First-principles data

Task: estimate the GGA-PBEsol result for Ti4C3Sb in P63/mmc.
Answer: DOS within ~0.4 eV of E_F 0.401 states/eV per atom

Q: What does GGA-PBEsol give for a zinc-on-aluminum substitution (Zn_Al) in intermetallic V2Ir3Al in P4/mmm, tetragonal (substituted fraction x = 1/4)?
A: The DOS within ~0.4 eV of E_F is 0.794 states/eV per atom.

Q: What does GGA-PBEsol give for a neutral oxygen-site vacancy (VO) (4-fold site) in Ni3O4 (nickel oxide) in Cmmm, orthorhombic (28-atom simulation cell) (remark: doubtful)?
A: The DOS within ~0.4 eV of E_F is 0.517 states/eV per atom, the DOS spin polarization near E_F is -3.41 %, the total spin moment per cell is 2.578 Bohr magnetons and the maximum site-projected spin moment is 1.212 Bohr magnetons.

Q: What does r²SCAN give for a neutral yttrium-on-niobium antisite defect (YNb) in Y2Nb2C3 (yttrium niobium carbide) in P-1, triclinic (35-atom simulation cell)?
A: The DOS within ~0.4 eV of E_F is 0.410 states/eV per atom.

Q: What does HSE give for a nitrogen-on-carbon substitution (NC) (site 1 of 2) in ordered Ge0.5Si5.5C in R3m, rhombohedral (substituted fraction x = 1/6)?
A: The DOS within ~0.4 eV of E_F is 0.083 states/eV per atom.

Task: estimate the r²SCAN result for a tantalum-on-niobium substitution (TaNb) (next to 4 Ge, 4 Nb, 4 Ni and 1 Si) in ordered NbNiGe0.5Si0.5 in P4mm, tetragonal (substituted fraction x = 1/8).
Answer: DOS within ~0.4 eV of E_F 0.672 states/eV per atom

Q: What does r²SCAN give for intermetallic Y2CoZn in P4/mmm, tetragonal?
A: The DOS within ~0.4 eV of E_F is 0.614 states/eV per atom, the DOS spin polarization near E_F is 3.80 % and the maximum site-projected spin moment is 1.534 Bohr magnetons.

Task: estimate the r2SCAN+rVV10 result for MoFe4 in P-1 (remark: doubtful).
Answer: DOS within ~0.4 eV of E_F 0.589 states/eV per atom, DOS spin polarization near E_F -3.60 % and maximum site-projected spin moment 2.574 Bohr magnetons

Q: What does HSE give for a neutral C interstitial in Co2PtCu5 in Cmmm (32-atom cell) (remark: doubtful: the cells may be in different spin or electronic states, so their differences needn't come from the stated change)?
A: The DOS within ~0.4 eV of E_F is 0.218 states/eV per atom, the DOS spin polarization near E_F is -5.33 %, the total spin moment per cell is 14.99 Bohr magnetons and the maximum site-projected spin moment is 2.063 Bohr magnetons.

Q: What does BEEF-vdW give for a neutral chromium-site vacancy (VCr) in intermetallic Nb2CrMn in P4/mmm, tetragonal (32-atom simulation cell)?
A: The DOS within ~0.4 eV of E_F is 0.833 states/eV per atom.

Q: What does HSE06+D3(BJ) give for an arsenic-on-selenium substitution (As_Se) (site 2 of 3) in NiV2Se6 (nickel vanadium selenide) in C2/m, monoclinic (substituted fraction x = 1/18)?
A: The DOS within ~0.4 eV of E_F is 0.225 states/eV per atom.

Task: estimate the HISS result for a neutral platinum-site vacancy (VPt) (site 2 of 4) in intermetallic Pt9AuCu2 in P4/mmm, tetragonal (48-atom simulation cell).
Answer: DOS within ~0.4 eV of E_F 0.553 states/eV per atom

Q: What does r²SCAN give for a neutral indium-on-zinc antisite defect (InZn) in intermetallic AgZnIn in P3m1, trigonal (27-atom simulation cell)?
A: The DOS within ~0.4 eV of E_F is 0.318 states/eV per atom.

Q: What does GGA-PBEsol give for a rhodium-on-vanadium substitution (Rh_V) in Cr3Si-type GeV3 (substituted fraction x = 1/24)?
A: The DOS within ~0.4 eV of E_F is 1.106 states/eV per atom.

Q: What does optB88-vdW give for intermetallic La2AuAl7 in P4mm, tetragonal?
A: The DOS within ~0.4 eV of E_F is 0.404 states/eV per atom.

Q: What does SG4 give for intermetallic Ti3Nb2 in I4/mmm, tetragonal?
A: The DOS within ~0.4 eV of E_F is 1.621 states/eV per atom.

Q: What does GGA-PBEsol give for a neutral nickel-on-iron antisite defect (NiFe) (next to 1 Co and 11 Ni) in intermetallic Fe4CoNi11 in C2/m, monoclinic (48-atom simulation cell)?
A: The DOS within ~0.4 eV of E_F is 0.892 states/eV per atom, the DOS spin polarization near E_F is -56.61 %, the total spin moment per cell is 56.66 Bohr magnetons and the maximum site-projected spin moment is 2.862 Bohr magnetons.

Task: estimate the HSE result for S substituting for P (site 1 of 3) in Ca2Ir3RhP4 in C222 (1 in 12).
Answer: DOS within ~0.4 eV of E_F 0.287 states/eV per atom

Task: estimate the HISS result for a lithium-on-gallium substitution (LiGa) in MnGaGe (manganese gallium germanide) in P4/nmm, tetragonal (substituted fraction x = 1/8).
Answer: DOS within ~0.4 eV of E_F 0.241 states/eV per atom, DOS spin polarization near E_F 10.26 %, total spin moment per cell 32.5 Bohr magnetons and maximum site-projected spin moment 4.317 Bohr magnetons

Q: What does GGA-PBEsol give for a tantalum-on-titanium substitution (TaTi) in intermetallic TiCoPtAl in I-4m2, tetragonal (substituted fraction x = 1/8) (remark: doubtful: the average over energy may be far from the value at the Fermi level itself, and can even change the other way)?
A: The DOS within ~0.4 eV of E_F is 0.723 states/eV per atom.

Q: What does LDA give for CaCu6Ge2 (calcium copper germanide) in P4/mmm, tetragonal?
A: The DOS within ~0.4 eV of E_F is 0.308 states/eV per atom.

Q: What does optB88-vdW give for CaFeNP in P4/nmm, tetragonal?
A: The DOS within ~0.4 eV of E_F is 0.371 states/eV per atom.

Q: What does GGA-PBEsol give for a neutral strontium-site vacancy (VSr) in Sr2Rh4CuSb3 (strontium rhodium copper antimonide) in P-4m2, tetragonal (30-atom simulation cell) (remark: doubtful: it relaxed to a cell whose proportions differ from the given one's by over 8%)?
A: The DOS within ~0.4 eV of E_F is 0.616 states/eV per atom.

Task: estimate the GGA-PBEsol result for a neutral hafnium-site vacancy (VHf) (site 1 of 2) in TiHf2NbO8 (titanium hafnium niobium oxide) in Cmm2, orthorhombic (24-atom simulation cell).
Answer: DOS within ~0.4 eV of E_F 0.335 states/eV per atom, DOS spin polarization near E_F -22.21 %, total spin moment per cell 1.638 Bohr magnetons and maximum site-projected spin moment 0.555 Bohr magnetons